Computed values

[PET-MAD-S 1.6 (machine-learned potential)] Ti2ZrTe4 (C2/m, no. 12): min. optical phonon freq. at Γ (imag. as negative) = 67.80 1/cm
[GGA-PBEsol] In2MnTeO8 (Cmmm): min. optical phonon freq. at Γ (imag. as negative) = 74.92 1/cm
[PET-OMat-S (machine-learned potential)] Pd2NbZr3 (P4/mmm, no. 123): min. optical phonon freq. at Γ (imag. as negative) = 71.45 1/cm
[GGA-PBEsol] Al2Rh3W (P4/mmm, no. 123): min. optical phonon freq. at Γ (imag. as negative) = 107.0 1/cm